r2SCAN meta-GGA gives UMg2SrN4 (I4/mmm, #139) a ρ of 6.56 g/cm3 and an atomisation energy per atom of 4.87 eV per atom.
r2SCAN+U gives Nb2CoCaBa2F14 (C2/c, #15) a ρ of 4.74 g/cm3 and an energy relative to competing phases of 159 meV/atom.
DFT (PBEsol) gives Ga2Sc7Te2 (Imm2, #44) a ρ of 4.87 g/cm3, an energy relative to competing phases of 22 meV/atom and a density of states at the Fermi energy of 0.92 per eV per atom.
r2SCAN meta-GGA predicts that CaGeSe2 (Pm) has a ρ of 4.41 g/cm3, an energy relative to competing phases of 39 meV/atom and an atomisation energy per atom of 4.00 eV per atom.
r2SCAN meta-GGA predicts that Ta2CN (P4/mmm, #123) has a ρ of 14.84 g/cm3, an energy relative to competing phases of 177 meV/atom, an atomisation energy per atom of 7.89 eV per atom and a density of states at the Fermi energy of 0.36 per eV per atom.
r2SCAN meta-GGA predicts that LiGeTe2 (P-1) has a ρ of 4.74 g/cm3, an energy relative to competing phases of -14 meV/atom and an atomisation energy per atom of 3.00 eV per atom. Measurements on LiGeTe2 (triclinic) find a density of 4.9 g/cm³ (X-ray density).
r2SCAN meta-GGA predicts that Hg3CuSe4 (I-42m, #121) has a ρ of 7.60 g/cm3, an energy relative to competing phases of 27 meV/atom and a density of states at the Fermi energy of 0.43 per eV per atom.
r2SCAN meta-GGA predicts that ZrCu2Ba2S5 (C2/m, #12) has a ρ of 4.86 g/cm3, an energy relative to competing phases of -43 meV/atom and an atomisation energy per atom of 4.91 eV per atom.